{"compound": "orthorhombic As1 S1 Zr1(011) surface", "space_group": "Immm", "method": "r²SCAN+rVV10", "E_ads of intact H2 with the calculation's own functional [eV]": -0.14}